Computed values

Compound; Space group; Case; Functional; Remark; Result; experiment
Sc₂Ni₃; Cmce; -; hybrid DFT (HSE06); -; "density of states within about 0.2 eV of the Fermi level 0.450 states/eV per atom; shear modulus (Hill average) 32.39 GPa; Young's modulus (Hill average) 89.46 GPa; Poisson's ratio (Hill average) 0.381; longitudinal speed of sound in a polycrystal 5.343 km/s; transverse speed of sound in a polycrystal 2.344 km/s"; -
LiAlO₂; P6₃/mmc; -; DFT (r2SCAN); -; calculated band gap 4.58 eV; -
CsErO2; R-3m; -; DFT-PBEsol; -; formation energy -2.59 eV per atom; -
Cd2Hg4Se3S3; P1; +2% biaxial strain in the (010) plane; hybrid DFT (HSE06); -; calculated band gap 0.52 eV; -
Y₄SeO₂; R3̄m; -; hybrid DFT (HSE06); -; density of states within about 0.2 eV of the Fermi level 0.316 states/eV per atom; -
GeTiO₄; C2; -; hybrid DFT (HSE06); -; calculated smallest direct gap 5.995 eV; -
In₂GaAlO₆; Cm; biaxially strained by +1% in the (010) plane; PBE0@PBE; -; calculated band gap 3.96 eV; -
MoCo₃; I4/mmm; -; DFT (LDA); -; net magnetic moment 0.34 μB per atom; -
RbMnC₃N₃; Fm3̄m; -; DFT (r2SCAN); -; net magnetic moment 0.12 μB per atom; -
In3GaTe4; -; sheet, +1.5% uniaxial strain along a shortest lattice vector; DFT (r2SCAN); doubtful; ionization potential 5.61 eV; -
MnZrO3; R3c; +1.5% biaxial strain in the (0001) plane, other dimensions held; hybrid DFT (HSE06); -; net magnetic moment 0.00 μB per atom; -
Ag2ZnSiS4; Pc; +1.5% uniaxial strain along [001]; hybrid DFT (HSE06); -; "lattice constant a 6.451 Å; lattice constant b 6.564 Å; lattice constant c 10.35 Å; density 4.282 g/cm³; mean distance to the nearest neighbour 2.263 Å; shortest distance from Si to its first shell of neighbours 2.131 Å"; unstrained Ag2ZnSiS4 (monoclinic, Pc): density = 4.366 g/cm³ (calculated from X-ray cell)
NbSn₂SSe₅; P3m1; at 6 gigapascals; r2SCAN+D3(BJ); -; "lattice constant a 3.614 Å; lattice constant c 17.10 Å; density 6.499 g/cm³; mean distance to the nearest neighbour 2.608 Å; shortest distance from Nb to its first shell of neighbours 2.605 Å; longest distance from Nb to its first shell of neighbours 2.607 Å"; -
HfPtS₄; P1; at 1.5 gigapascals; DFT (LDA); doubtful; hole mass (harmonic mean over directions) 0.865 m_e; -
Ni₄AuIn; C2/m; -; DFT (r2SCAN); -; mean distance from the Ni site to its 12 nearest neighbours 2.645 Å; -
SrBi2O6; P-31m; +1% uniaxial strain along [11-20]; mBJ; -; "onset of strong absorption (10 per μm) 3.228 eV; reflectance at 589 nm 11.78 %; refractive index at 589 nm 2.045; extinction coefficient at 589 nm 0.000; refractive index at 193 nm 1.956; extinction coefficient at 193 nm 0.683"; -